| Compound | Space group | Method | Largest harvesting figure [GPa] |
|---|---|---|---|
| Cs3VO(CO3)(O2)2 | Cm, no. 8 | r²SCAN | 0.81 |
| Ag2InBS4 | I-4, no. 82 | r²SCAN | 4.1 |
| indium trinitrate | Cc, no. 9 | r²SCAN | 1.0 |